- ScIn₂S₄ in C2/m, no. 12: HSE computed smallest direct band-gap energy Eg,dir 2.69 eV